## CoPd₂ intermetallic [I4/mmm], (001) face, t_film = 22.2 Å
SOGGA results
computed band-gap energy: 0.00 eV